DFT results

According to r²SCAN+SOC, Sn$_4$CuPd (space group P4/mmm) (+1.5% uniaxial strain along [001], other dimensions held) has a density of states within about 0.2 eV of the Fermi energy of 0.324 states/eV per atom, a strain-induced change in total energy of 1.529 meV atom⁻¹ and a uniaxial stress (+ tensile, − compressive) of 1.633 GPa.